Mg5ZnGeO8 [Immm] was studied in HSE06, where its calculated Eg equals 5.35 eV.
Within HISS, the (100) surface of CaNi2Ga2 [P4/nmm] (6.2 Å film) is found to have a calculated Eg of 0.00 eV.
BaCoSe2O8 [C2/m] was studied in HSE06, where its calculated Eg equals 4.04 eV.
a (110)-oriented Ag2SiAs2 surface [I-42d] (t_film = 12.0 Å) was studied in r2SCAN, where its calculated Eg equals 1.17 eV.
Within PBEsol, a (100)-oriented Zr2AuAg surface [I4/mmm] (t_film = 4.2 Å) is found to have a calculated Eg of 0.00 eV.
When bulk InP (zincblende, F-43m) is measured, the band gap is 1.42 eV (direct). a (110)-oriented InP surface (t_film = 6.2 Å) was studied in HSE06, where its calculated Eg equals 1.26 eV.
Within HSE06, a (010)-oriented PbSnSTe surface [Cm] (t_film = 8.6 Å) is found to have a calculated Eg of 1.32 eV.
Within N12-SX, a film, in (10-11) orientation, of Ti2Ta (approximately 9 Å thick, with Sc on the outermost Ti sites) is found to have a calculated Eg of 0.00 eV.
Within r2SCAN, a (11-20) film of TaNi2P2 (about 15 Å thick (on the ordered crystal's own axes), with Pt for the outermost Ni) is found to have a calculated Eg of 0.00 eV.
Within HSEsol, CoPSe [Pbca] is found to have a calculated Eg of 1.44 eV.
Within r2SCAN-L, a (11-20)-oriented NiAs-type ScTe surface (t_film = 18.2 Å) is found to have a calculated Eg of 0.00 eV.
Ca2MgWN4 [Pmn2_1] was studied in HISS, where its calculated Eg equals 4.27 eV.
Within r2SCAN, KYSiSe2S2 [P2_1] is found to have a calculated Eg of 2.85 eV.
a (110)-oriented Nb8In surface [I4/mmm] (t_film = 6.9 Å) was studied in r2SCAN, where its calculated Eg equals 0.00 eV.
A film, in (001) orientation, of YFe4Sn6 (thickness: approx. 9 Å, indexing: ordered cell) was studied in HSE06, where its calculated Eg equals 0.00 eV.
a (11-20)-oriented Y2ScN3 surface [P-3m1] (t_film = 6.7 Å) was studied in HSE06, where its calculated Eg equals 1.92 eV.